First-principles data

Task: estimate the r²SCAN+rVV10 result for Ge1 Ir1 Te4 in #12.
Answer: exfoliation energy 30.3 meV/Å², per-atom exfoliation energy 141 meV/atom, rigid-layer exfoliation energy 40.6 meV/Å², exfoliation energy relative to a lower-energy bulk stacking 31.1 meV/Å² and monolayer density of states at the Fermi level 0.33 per eV per atom

Q: What does hybrid DFT (HSE06) give for a N atom occupying an O lattice site neighboring an Y atom occupying a Hf lattice site in baddeleyite-type HfO2?
A: The (+4/+3) thermodynamic transition level above the valence band edge is 0.71 eV and the (+4/+3) thermodynamic transition level below the conduction band edge is 4.98 eV.